Computed values

- gaseous SnOF, name: fluorooxotin: binary-encounter-Bethe (BEB) theory on G0W0 levels//ωB97X-D3(BJ) (remark: this method missed its lab check) peak electron-impact total ionization cross section (TICS) 6.37 Å²
- gaseous Pd(acac)2, name: bis(acetylacetonato)palladium: binary-encounter-Bethe (BEB) theory on G0W0 levels//ωB97X-D3(BJ) (remark: not checked against measurements) peak electron-impact total ionization cross section (TICS) 38.8 Å², incident electron energy at maximum ionization cross section 80 eV
- gaseous InH(OMe), name: hydrido(methoxo)indium: binary-encounter-Bethe (BEB) theory on Hartree-Fock orbitals with an ωB97M-V threshold (remark: this method missed its lab check) peak electron-impact total ionization cross section (TICS) 8.94 Å²
- gaseous SiF2(NHtBu), name: (tert-butylamido)difluorosilicon: binary-encounter-Bethe (BEB) theory on G0W0 levels//ωB97X-D3(BJ) (remark: this method missed its lab check) peak electron-impact total ionization cross section (TICS) 18.3 Å²
- gaseous SiH2(OSiH3), name: dihydrido(siloxo)silicon: binary-encounter-Bethe (BEB) theory on Hartree-Fock orbitals with an ωB97M-V threshold (remark: this method missed its lab check) peak electron-impact total ionization cross section (TICS) 9.11 Å²
- gaseous IrOCl3, name: trichlorooxoiridium: binary-encounter-Bethe (BEB) theory on G0W0 levels//ωB97X-D3(BJ) (remark: not checked against measurements) peak electron-impact total ionization cross section (TICS) 16.8 Å², incident electron energy at maximum ionization cross section 75 eV
- gaseous SI, name: sulfur monoiodide: binary-encounter-Bethe (BEB) theory on G0W0 levels//ωB97X-D3(BJ) (remark: this method missed its lab check) peak electron-impact total ionization cross section (TICS) 9.38 Å²
- gaseous AlH3(OH2), name: aquatrihydridoaluminium: binary-encounter-Bethe (BEB) theory on G0W0 levels//ωB97X-D3(BJ) (remark: this method missed its lab check) peak electron-impact total ionization cross section (TICS) 7.07 Å²
- gaseous GeCl2(OH)2, name: dichlorodihydroxygermane: binary-encounter-Bethe (BEB) theory on Hartree-Fock orbitals with an ωB97M-V threshold (remark: this method missed its lab check) peak electron-impact total ionization cross section (TICS) 11.5 Å²
- gaseous ZrCl3, name: zirconium trichloride: binary-encounter-Bethe (BEB) theory on G0W0 levels//ωB97X-D3(BJ) (remark: not checked against measurements) peak electron-impact total ionization cross section (TICS) 14.7 Å², incident electron energy at maximum ionization cross section 68 eV
- gaseous SiH(SH), name: hydrido(sulfanyl)silicon: binary-encounter-Bethe (BEB) theory on Hartree-Fock orbitals with an ωB97M-V threshold (remark: this method missed its lab check) peak electron-impact total ionization cross section (TICS) 8.17 Å²
- gaseous GeCl2(OMe), name: dichloro(methoxo)germanium: binary-encounter-Bethe (BEB) theory on Hartree-Fock orbitals with an ωB97M-V threshold (remark: this method missed its lab check) peak electron-impact total ionization cross section (TICS) 12.9 Å²
- gaseous BaF, name: barium monofluoride: binary-encounter-Bethe (BEB) theory on Hartree-Fock orbitals with an ωB97M-V threshold (remark: this method missed its lab check; too low, as an outer core shell is left out) peak electron-impact total ionization cross section (TICS) 7.04 Å²
- gaseous Ge(OMe)3, name: trimethoxogermanium: binary-encounter-Bethe (BEB) theory on Hartree-Fock orbitals with an ωB97M-V threshold (remark: this method missed its lab check) peak electron-impact total ionization cross section (TICS) 15.4 Å²
- gaseous ZnMeBr, name: bromo(methyl)zinc: binary-encounter-Bethe (BEB) theory on G0W0 levels//ωB97X-D3(BJ) (remark: this method missed its lab check) peak electron-impact total ionization cross section (TICS) 10.4 Å²
- gaseous InCl2(Me-amd), name: dichloro(N,N'-dimethylacetamidinato)indium: binary-encounter-Bethe (BEB) theory on Hartree-Fock orbitals with an ωB97M-V threshold (remark: this method missed its lab check) peak electron-impact total ionization cross section (TICS) 22.9 Å²